First-principles data

Formula & Symmetry & Functional & Remark & Energy of mixing from SiO2 and GeO2 in the P41212 structure [meV/atom] \\
\hline
Si3GeO8 & C2 & DFT (LDA) & doubtful: it includes the strain energy of another functional's geometry & 6.532 \\
SiGeO4 & C2221 & RPBE & - & 16.15 \\